Cd2AsCl (R3m), (0001)-plane biaxial strain: +1.6% by DFT (PBEsol) => lowest optical phonon at the zone centre (negative if imaginary) 25.33 cm⁻¹
Al6NAs5 (P3m1) by PET-OMat-S (machine-learned potential) => lowest optical phonon at the zone centre (negative if imaginary) 36.29 cm⁻¹
hcp Sc (P63/mmc), at 1.5 GPa by DFT (PBE) => lowest optical phonon at the zone centre (negative if imaginary) 134.4 cm⁻¹
Pb3Ge2Sn (P3m1) by MACE-MPA-0 (machine-learned potential) (remark: doubtful: it relaxed to a cell whose proportions differ from the given one's by over 8%) => lowest optical phonon at the zone centre (negative if imaginary) 11.76 cm⁻¹
ordered Si0.5Ge0.25Sn0.25 (R3m), under uniaxial strain of +2.4% in the [1-100] direction, other dimensions fixed by PET-MAD-S 1.6 (machine-learned potential) => lowest optical phonon at the zone centre (negative if imaginary) 65.52 cm⁻¹
Ga2AlP3 (I-4m2), -2.4% biaxial strain in the (001) plane, other dimensions held by GFN1-xTB (tight binding) => lowest optical phonon at the zone centre (negative if imaginary) 84.53 cm⁻¹
tetragonal SrTiO3 (I4/mcm) by vdW-DF => lowest optical phonon at the zone centre (negative if imaginary) -162.7 cm⁻¹
lanthanum palladium copper oxide La4PdCuO8 (C2/m) by MACE-MPA-0 (machine-learned potential) => lowest optical phonon at the zone centre (negative if imaginary) -186.4 cm⁻¹
LiPdGa2 intermetallic (Fm-3m) by DFT (LDA) => lowest optical phonon at the zone centre (negative if imaginary) 151.1 cm⁻¹
strontium calcium titanium oxide SrCaTi2O6 (I-42m), sheared by +3% between the [100] and [001] axes by rigid-ion Morse (force field) => lowest optical phonon at the zone centre (negative if imaginary) -26.03 cm⁻¹
yttrium aluminum indium nitride Y2AlInN4 (I-4m2) by PET-MAD-S 1.6 (machine-learned potential) => lowest optical phonon at the zone centre (negative if imaginary) -302.1 cm⁻¹
titanium indium nitride Ti3InN (Pm-3m), under uniaxial strain of +0.75% in the [110] direction by vdW-DF-cx => lowest optical phonon at the zone centre (negative if imaginary) 150.8 cm⁻¹
alpha-LaC2 by DFT (PBEsol) => lowest optical phonon at the zone centre (negative if imaginary) 289.2 cm⁻¹
ordered Ge0.75Si0.25 (P-4m2), under uniaxial strain of +1.5% in the [100] direction by DFT (LDA) => lowest optical phonon at the zone centre (negative if imaginary) 89.94 cm⁻¹
scandium indium nitride Sc2InN3 (Immm), (001)-plane biaxial strain: +1.2% by PET-OMAD-S (machine-learned potential) => lowest optical phonon at the zone centre (negative if imaginary) 140.1 cm⁻¹
barium strontium titanium oxide BaSrTi2O6 (Fm-3m) by DFT (PBEsol) => lowest optical phonon at the zone centre (negative if imaginary) -133.3 cm⁻¹
glaserite-type Na2BaMgP2O8 (P-3m1) by DFT (PBEsol) => lowest optical phonon at the zone centre (negative if imaginary) -107.6 cm⁻¹, mean electronic relative permittivity 2.840, long-wavelength refractive index (mean over directions) 1.685, birefringence (extraordinary less ordinary index) -0.008
ordered Sn0.4Si0.6 (Cm), (001)-plane biaxial strain: +2% by SevenNet-0 (machine-learned potential) => lowest optical phonon at the zone centre (negative if imaginary) 49.54 cm⁻¹
ordered Ti0.5Zr0.5N (P4/mmm) by PET-OMAD-S (machine-learned potential) => lowest optical phonon at the zone centre (negative if imaginary) 225.4 cm⁻¹
Cu3Br2I (I4/mmm) by MACE-MPA-0 (machine-learned potential) => lowest optical phonon at the zone centre (negative if imaginary) -49.49 cm⁻¹
cadmium sulfide CdS (P63mc) by CHGNet 0.3.0 (machine-learned potential) => lowest optical phonon at the zone centre (negative if imaginary) 23.11 cm⁻¹
Ga2SiTe (P3m1) by PBE+D3(BJ) => lowest optical phonon at the zone centre (negative if imaginary) 42.13 cm⁻¹
ytterbium aluminum antimonide YbAl2Sb2 (P-3m1) by PET-OMat-S (machine-learned potential) => lowest optical phonon at the zone centre (negative if imaginary) 80.12 cm⁻¹
ordered Ge0.625Si0.375 (P3m1) by DFT (PBEsol) => lowest optical phonon at the zone centre (negative if imaginary) 50.77 cm⁻¹